Pb3Si2C [#119]; MACE-MPA-0 (machine-learned potential); heat of formation 0.81 eV/atom
NaHS [#11], neutral sodium vacancy (VNa), 36-atom cell; r²SCAN; average outward breathing displacement of the defect's nearest neighbours -0.115 Å; largest displacement of a host atom 0.541 Å
Al2NiRh [#123], (110) slab, 4.2 Å film; PET-OMat-S (machine-learned potential); surface energy γ 1.66 J/m^2
Al8Ti3 [#12]; GGA-PBEsol; near-Fermi-level density of states (DOS, window half-width ≈ 0.4 eV) 0.545 states/eV per atom